compound  symmetry  system  theory  remark  result
CaLa4Te5  I4/mmm  (110) surface, 12.7 Å film  PET-MAD-S 1.6 (machine-learned potential)  -  γ_surf 0.42 J/m²
Ta3Cr2Mn  Cmmm  -  DFT-r2SCAN  -  mean Ta–neighbor distance (8 nearest neighbors) 2.659 Å
Rh₃Ni₄  -  (001) film, ≈12-Å-thick layer, film plane {100} in the underlying cubic frame  DFT-r2SCAN  -  N(E) within ~0.2 eV of EF 1.042 states/eV per atom; DOS spin polarization near EF -60.50 %; largest local spin magnetic moment μ_spin 1.062 Bohr magnetons
monoclinic ScTi₅N₆  C2/m, #12  -  DFT (LDA)  -  N(E) within ~0.4 eV of EF 0.391 states/eV per atom
orthorhombic Ta₃WS₆Se₂  Imm2, #44  substitutional antimony on the selenium site (SbSe), 1-in-4 replacement  HSE06+D3(BJ)  -  N(E) within ~0.4 eV of EF 0.330 states/eV per atom
rhombohedral La₂GeI₂  R-3m, #166  sheet, 1L  r2SCAN+D3(BJ)-ATM  -  cleavage energy 0.17 J/m²
CoCuIn3  P3m1  (11-20) surface, 4.4 Å film  DFT-r2SCAN  -  vacuum work function 4.23 eV
orthorhombic Ga₂Al₃As₃Sb₂(100) surface  Imm2, #44  6.2 Å thick layer  DFT-HSE06  -  electron affinity (EA) 4.75 eV
Ta4NbW11  P-4m2  -  PBEsol+DMFT  -  highest long-lived on-site d-electron moment in the paramagnetic (PM) phase 0.054 Bohr magnetons; maximum short-time (τ = 0) d-shell moment 1.707 Bohr magnetons
L12 CrPt3  Pm-3m  Ge substituting for Pt, 16.7% Ge  PBEsol+DMFT  -  highest long-lived on-site d-electron moment in the paramagnetic (PM) phase 3.684 Bohr magnetons; maximum short-time (τ = 0) d-shell moment 3.884 Bohr magnetons
tetragonal SrVAlS₄  P4/nbm, #125  -  DFT-r2SCAN  -  mean atomic volume 24.1 Å^3/atom
monoclinic Cd₂Sn₂As₃Sb  C2, #5  neutral tin on the antimony site (SnSb), calculated in a cell of 32 atoms  DFT-r2SCAN  -  mean radial shift ⟨Δr⟩ of the defect's first neighbours (negative if inward) -0.001 Å; maximum atomic displacement in the host lattice 0.067 Å
hexagonal K₄MgCdSn₂(11-20) surface  P-6m2, #187  5.2 Å thick layer  DFT-r2SCAN  -  average nearest-neighbor distance 3.172 Å; slab thickness between the outermost nuclei 3.643 Å; minimum atomic pair distance r_min 2.724 Å
orthorhombic ordered Mg₀.₅Zn₀.₅O  Pmc2₁, #26  neutral hydrogen at an interstitial site (Hᵢ), 32-atom supercell, referenced to the pure elements  DFT-PBEsol  -  E_f 1.45 eV
cubic NiSn₂  Fm-3m, #225  -  DFT-r2SCAN  -  mean atomic volume 20.2 Å^3/atom
Mo2Ir3Rh3  P-6m2  Pt substituting for Ir, 1 in 9  DFT-PBEsol  -  N(E) within ~0.4 eV of EF 0.756 states/eV per atom
tetragonal BaMn₂Bi₂(101) surface  I4/mmm, #139  4.3 Å thick layer  DFT-HSE06  not the ground state; doubtful  vacuum work function 3.50 eV
triclinic CsRbCd₂OSe₂  P-1, #2  -  SevenNet-0 (machine-learned potential)  -  shear modulus (VRH average) 9.20 GPa; E_VRH 23.93 GPa; ω_max(Γ) of the simulation cell 473.4 cm^-1; mixing energy relative to Cs₂Cd₂OSe₂ and Rb₂Cd₂OSe₂ in the C2/m structure 1.379 meV/atom; Poisson's ratio (Hill) 0.300; speed of sound (longitudinal, polycrystalline) 2.582 km/s
rhombohedral B₂NP  R3m, #160  neutral boron-site vacancy (VB) (site 1 of 4), calculated in a cell of 32 atoms  DFT-r2SCAN  -  maximum atomic displacement in the host lattice 0.270 Å
rhombohedral CaIr₂RhAl₄  R-3m, #166  substitutional ruthenium on the iridium site (RuIr), 25% Ru substitution  r2SCAN+SOC  -  N(E) within ~0.4 eV of EF 0.246 states/eV per atom
Zr4NbCN4  R3m  neutral Zr vacancy (site 4 of 4), 30-atom cell  DFT-HSE06  -  N(E) within ~0.4 eV of EF 0.216 states/eV per atom
trigonal silver aluminum sulfide  P3m1, #156  substitutional hafnium on the silver site (HfAg), 1-in-9 replacement  PET-OMat-S (machine-learned potential)  -  substitution energy E_sub 0.06 eV
mazorite (Ba₃P₂O₈)  -  substitutional scandium on the barium site (ScBa) (6-fold site), 8.33% Sc substitution  PBE0-1/3  -  total magnetic moment per cell 1 Bohr magnetons
MgCo4Ge6  I-42m  (001) surface, 12.9 Å film  DFT-r2SCAN  -  vacuum work function 5.02 eV